DFT results

alpha-quartz SiO₂ (P3₂21), at 6 GPa by PBE (remark: doubtful) => hole effective mass mh* harmonically averaged over directions 3.283 mₑ
MnMoN₂ (P6̄m2), +2% biaxial strain in the (11-20) plane, other dimensions held by HSEsol => net magnetic moment μ 0.00 μB per atom
Sr₂Sn₂VO₆ (Cmce) by PBE+U => atomic volume 16.2 Å³ per atom
PbZnSe₂ (P6̄m2) by LDA (remark: doubtful: the gap is so narrow that the bands may be crossed or inverted) => calculated bandgap energy 0.07 eV